* orthorhombic Sr₂ZnP₂ (Ibam): HSE06 hybrid DFT density 3.999 g/cm³, mean nearest-neighbor separation 2.728 angstrom, cell parameter a 6.497 angstrom, cell parameter along the b axis 12.48 angstrom, lattice constant c 6.200 angstrom, mean separation ⟨d⟩ between phosphorus and its 2 closest neighbors 2.487 angstrom
* tetragonal EuCoRuSi₂ (I4̄m2): DFT (PBEsol) density 7.703 g/cm³, mean nearest-neighbor separation 2.477 angstrom, mean separation ⟨d⟩ between ruthenium and its 4 closest neighbors 2.315 angstrom, mean separation ⟨d⟩ between cobalt and its 4 closest neighbors 2.315 angstrom
* monoclinic Sc₂CuAgO₄ (C2/m): r2SCAN meta-GGA density 5.064 g/cm³, mean nearest-neighbor separation 1.984 angstrom, cell parameter a 24.39 angstrom, cell parameter along the b axis 3.223 angstrom, lattice constant c 5.568 angstrom, interaxial angle β in the conventional cell 102.8 deg
* monoclinic CrZn₄Ir₄ (Cm): r2SCAN meta-GGA density 14.41 g/cm³, mean nearest-neighbor separation 2.611 angstrom, cell parameter a 11.53 angstrom, cell parameter along the b axis 3.733 angstrom, lattice constant c 8.026 angstrom, interaxial angle β in the conventional cell 133.8 deg
* InGa6P2N2Sb3 (Cm): r2SCAN meta-GGA density 5.585 g/cm³, mean nearest-neighbor separation 2.225 angstrom, cell parameter a 13.14 angstrom, cell parameter along the b axis 3.869 angstrom, lattice constant c 11.59 angstrom, interaxial angle β in the conventional cell 94.40 deg
* orthorhombic Cr₂Pd₃Pt₃ (Fmmm): DFT (PBEsol) density 14.74 g/cm³, mean nearest-neighbor separation 2.717 angstrom, cell parameter a 7.682 angstrom, cell parameter along the b axis 7.689 angstrom, lattice constant c 7.693 angstrom, mean separation ⟨d⟩ between platinum and its 12 closest neighbors 2.718 angstrom
* monoclinic V₄Ga₂BC (Pm): r2SCAN meta-GGA density 6.304 g/cm³, mean nearest-neighbor separation 2.192 angstrom, mean separation ⟨d⟩ between carbon and its 6 closest neighbors 2.020 angstrom, mean separation ⟨d⟩ between boron and its 6 closest neighbors 2.061 angstrom
* monoclinic Ca₃EuGe₂As₄ (Cm): DFT (PBEsol) density 4.994 g/cm³, mean nearest-neighbor separation 2.687 angstrom, cell parameter a 19.09 angstrom, cell parameter along the b axis 3.972 angstrom, lattice constant c 6.290 angstrom, interaxial angle β in the conventional cell 90.34 deg
* Y3Sc2GaSe6 (Cm): r2SCAN meta-GGA density 5.392 g/cm³, mean nearest-neighbor separation 2.782 angstrom, cell parameter a 6.846 angstrom, cell parameter along the b axis 11.85 angstrom, lattice constant c 7.207 angstrom, interaxial angle β in the conventional cell 108.5 deg
* La4Ti2Zn2BiAs3O4 (Fmm2): r2SCAN meta-GGA density 6.621 g/cm³, mean nearest-neighbor separation 2.477 angstrom, cell parameter a 8.253 angstrom, cell parameter along the b axis 8.267 angstrom, lattice constant c 18.82 angstrom, mean separation ⟨d⟩ between arsenic and its 4 closest neighbors 2.565 angstrom
* Cs2AsP2 (C2/m): HSE06 hybrid DFT density 3.499 g/cm³, mean nearest-neighbor separation 2.781 angstrom, cell parameter a 9.591 angstrom, cell parameter along the b axis 10.26 angstrom, lattice constant c 9.055 angstrom, interaxial angle β in the conventional cell 121.0 deg
* orthorhombic ZnAl₂O₄ (Cmcm): DFT (PBEsol) density 5.003 g/cm³, mean nearest-neighbor separation 1.911 angstrom, cell parameter a 2.785 angstrom, cell parameter along the b axis 9.206 angstrom, lattice constant c 9.493 angstrom, mean separation ⟨d⟩ between zinc and its 6 closest neighbors 2.161 angstrom [lab value: ZnAl2O4 (Fd-3m): density 4.58 g/cm³ (293 K)]
* monoclinic Mg₂HgZnSe₃S (Cm): DFT (PBEsol) density 4.873 g/cm³, mean nearest-neighbor separation 2.435 angstrom, cell parameter a 8.285 angstrom, cell parameter along the b axis 8.316 angstrom, lattice constant c 7.091 angstrom, interaxial angle β in the conventional cell 125.5 deg
* monoclinic CuAgGe₂P₂S₂ (Pm): r2SCAN meta-GGA density 4.564 g/cm³, mean nearest-neighbor separation 2.249 angstrom, mean separation ⟨d⟩ between copper and its 4 closest neighbors 2.296 angstrom, mean separation ⟨d⟩ between silver and its 4 closest neighbors 2.444 angstrom
* monoclinic CuAg₃Au₄O₈ (Pm): rev-vdW-DF2 density 9.363 g/cm³, mean nearest-neighbor separation 2.006 angstrom, cell parameter a 6.086 angstrom, cell parameter along the b axis 3.087 angstrom, lattice constant c 12.50 angstrom, interaxial angle β in the conventional cell 100.4 deg
* monoclinic Ge₈Sn₄SeSTe₁₀ (Cm): DFT (PBEsol) density 6.294 g/cm³, mean nearest-neighbor separation 2.845 angstrom, cell parameter a 42.70 angstrom, cell parameter along the b axis 4.199 angstrom, lattice constant c 7.287 angstrom, interaxial angle β in the conventional cell 99.46 deg